DFT results

optB88-vdW//rev-vdW-DF2 gives NH on the (111) surface of rhodium precovered with 13.9 fluorine atoms per nm² (in-plane cell area 1.01 nm²) (remark: the same calculation in rev-vdW-DF2 missed its lab check on clean surfaces) a formation energy (against NH3(g) and H2(g)) of 1.26 eV and a change in adsorption energy from the clean surface (positive if weaker) of 1.51 eV. DFT-HSE06 predicts that missing oxygen atom in the amorphous InGaZnO$_{4}$ network (O site with 2 Ga + 1 Zn neighbours, averaged over 7 sites, E$_{F}$ = CBM, ½O$_{2}$ reference) (remark: a learned potential made the glass; not checked against measurements) has a formation energy (charge +2) of 3.06 eV.